[r²SCAN] Na2MgGeTe4 (I-42m): ρ_calc = 4.50 g/cm^3, E_hull (compound itself excluded from the hull) = 34 meV/atom, atomization energy per atom = 2.83 eV atom⁻¹
[r2SCAN+rVV10] CaSn4Te5 (R-3m): ρ_calc = 5.98 g/cm^3, E_hull (compound itself excluded from the hull) = 27 meV/atom, atomization energy per atom = 3.45 eV atom⁻¹
[r²SCAN] NaCaMgAlSi4O12 (C2): ρ_calc = 3.31 g/cm^3, E_hull (compound itself excluded from the hull) = 3 meV/atom, atomization energy per atom = 6.16 eV atom⁻¹
[r2SCAN+rVV10] Zn5Se4S (I-4): ρ_calc = 5.15 g/cm^3, E_hull (compound itself excluded from the hull) = 3 meV/atom, atomization energy per atom = 3.08 eV atom⁻¹
[r²SCAN] MgHfO3 (R3c): ρ_calc = 7.36 g/cm^3, E_hull (compound itself excluded from the hull) = 35 meV/atom, atomization energy per atom = 6.78 eV atom⁻¹
[r²SCAN] PbZrF6 (Cmme): ρ_calc = 6.07 g/cm^3, E_hull (compound itself excluded from the hull) = -10 meV/atom, atomization energy per atom = 5.25 eV atom⁻¹; vs expt.: density 5.9 g/cm³
[rev-vdW-DF2] Ge2AsS2 (C2/m): ρ_calc = 3.94 g/cm^3, E_hull (compound itself excluded from the hull) = 157 meV/atom, density of states at the Fermi level = 0.20 per eV per atom
[r2SCAN+rVV10] La3SnSi (Cmmm): ρ_calc = 6.09 g/cm^3, E_hull (compound itself excluded from the hull) = 52 meV/atom, atomization energy per atom = 4.96 eV atom⁻¹, density of states at the Fermi level = 0.73 per eV per atom
[r2SCAN+U+rVV10] α-NaMnO2: ρ_calc = 4.29 g/cm^3, E_hull (compound itself excluded from the hull) = -59 meV/atom; vs expt.: NaMnO2 (β, Pmmn): density 4.2 g/cm³
[r²SCAN] Ba3Nb4O12 (Im-3m): ρ_calc = 6.09 g/cm^3, E_hull (compound itself excluded from the hull) = 11 meV/atom, atomization energy per atom = 6.58 eV atom⁻¹, density of states at the Fermi level = 0.20 per eV per atom
[r2SCAN+rVV10] AgCd2InSe4 (I-42m): ρ_calc = 5.66 g/cm^3, E_hull (compound itself excluded from the hull) = 1 meV/atom, atomization energy per atom = 3.02 eV atom⁻¹
[r²SCAN] CeRh2B2C (I4/mmm): ρ_calc = 8.39 g/cm^3, E_hull (compound itself excluded from the hull) = -44 meV/atom, atomization energy per atom = 6.50 eV atom⁻¹, density of states at the Fermi level = 0.33 per eV per atom
[r²SCAN] Ca2BiO2(AsO4) (Cmc21): ρ_calc = 5.20 g/cm^3, E_hull (compound itself excluded from the hull) = -28 meV/atom, atomization energy per atom = 4.94 eV atom⁻¹
[r2SCAN+rVV10] Ba2P2TeO9 (P-1): ρ_calc = 4.79 g/cm^3, E_hull (compound itself excluded from the hull) = -16 meV/atom, atomization energy per atom = 5.49 eV atom⁻¹
[r²SCAN] Sc6Ni2Ru (Immm): ρ_calc = 4.77 g/cm^3, E_hull (compound itself excluded from the hull) = 20 meV/atom, atomization energy per atom = 4.79 eV atom⁻¹, density of states at the Fermi level = 0.78 per eV per atom
[r²SCAN] Fe5Al4Si (P4/mmm): ρ_calc = 5.71 g/cm^3, E_hull (compound itself excluded from the hull) = 28 meV/atom, atomization energy per atom = 4.47 eV atom⁻¹, density of states at the Fermi level = 0.39 per eV per atom
[r²SCAN] Mg2SiO4 (P-3m1): ρ_calc = 3.20 g/cm^3, E_hull (compound itself excluded from the hull) = 66 meV/atom, atomization energy per atom = 5.79 eV atom⁻¹; vs expt.: Mg2SiO4 (Pnma): density 3.2 g/cm³ (theoretical density)
[r²SCAN] V2MnGa (Immm), spin-restricted: ρ_calc = 7.48 g/cm^3, atomization energy per atom = 3.98 eV atom⁻¹, density of states at the Fermi level = 0.78 per eV per atom
[r2SCAN+rVV10] cubic antiperovskite Sr3SnO: ρ_calc = 4.92 g/cm^3, E_hull (compound itself excluded from the hull) = -65 meV/atom, atomization energy per atom = 4.17 eV atom⁻¹, density of states at the Fermi level = 0.00 per eV per atom; vs expt.: density 4.78 g/cm³ (perovskite type)
[r²SCAN] Mo2C (P-31m): ρ_calc = 9.07 g/cm^3, E_hull (compound itself excluded from the hull) = 19 meV/atom, atomization energy per atom = 6.41 eV atom⁻¹, density of states at the Fermi level = 0.64 per eV per atom; vs expt.: Mo2C (hexagonal close-packed, P63/mmc): density 9.2 g/cm³ (X-ray density); Mo2C (β, hexagonal, P63/mmc): cohesive energy 7.18 eV per atom (atomization energy from thermochemical data at 298 K)
[r²SCAN] La2Pd2Sn (C2/c): ρ_calc = 8.29 g/cm^3, atomization energy per atom = 4.81 eV atom⁻¹, density of states at the Fermi level = 0.264 per eV per atom
[r²SCAN] Nb2CS MAX phase: ρ_calc = 6.91 g/cm^3, E_hull (compound itself excluded from the hull) = 16 meV/atom, atomization energy per atom = 6.78 eV atom⁻¹, density of states at the Fermi level = 0.44 per eV per atom
[r²SCAN] Sr2Cu6P5 (I4/mmm): ρ_calc = 5.76 g/cm^3, E_hull (compound itself excluded from the hull) = 12 meV/atom, atomization energy per atom = 3.91 eV atom⁻¹, density of states at the Fermi level = 0.19 per eV per atom
[r2SCAN+rVV10] GeAs2Te4 (R-3m), spin-restricted: ρ_calc = 6.32 g/cm^3, atomization energy per atom = 2.89 eV atom⁻¹; vs expt.: GeAs2Te4 (trigonal, R-3m): density 6.26 g/cm³ (X-ray density)
[r2SCAN+rVV10] HAsO3 (P21/c): ρ_calc = 3.55 g/cm^3, E_hull (compound itself excluded from the hull) = 35 meV/atom, atomization energy per atom = 3.97 eV atom⁻¹
[optB86b-vdW] Sn3Te4 (R-3m): ρ_calc = 6.43 g/cm^3, E_hull (compound itself excluded from the hull) = 23 meV/atom, density of states at the Fermi level = 0.55 per eV per atom
[r²SCAN] Fe2BeSi (Fm-3m), no spin: ρ_calc = 6.50 g/cm^3, atomization energy per atom = 4.58 eV atom⁻¹, density of states at the Fermi level = 1.061 per eV per atom
[r2SCAN+U] Li4Mn2Si3O10 (C2/c): ρ_calc = 3.02 g/cm^3, E_hull (compound itself excluded from the hull) = 18 meV/atom
[r2SCAN+rVV10] As2Se3 (C2/m): ρ_calc = 5.31 g/cm^3, E_hull (compound itself excluded from the hull) = 14 meV/atom, atomization energy per atom = 2.97 eV atom⁻¹; vs expt.: As2Se3 (monoclinic, P21/c): density 4.85 g/cm³ (single crystal, 293 K); As2Se3 (phase not stated): cohesive energy 2.93 eV per atom (heats of formation)
[r²SCAN] Heusler Pd2MnAl (Fm-3m): ρ_calc = 8.41 g/cm^3, E_hull (compound itself excluded from the hull) = 17 meV/atom, atomization energy per atom = 4.47 eV atom⁻¹, density of states at the Fermi level = 0.41 per eV per atom
[r2SCAN+rVV10] Tl3BS3 (P21/m): ρ_calc = 6.92 g/cm^3, E_hull (compound itself excluded from the hull) = -13 meV/atom, atomization energy per atom = 3.74 eV atom⁻¹
[r2SCAN+U] CsNa2FeO3 (Cmcm): ρ_calc = 4.22 g/cm^3, E_hull (compound itself excluded from the hull) = 13 meV/atom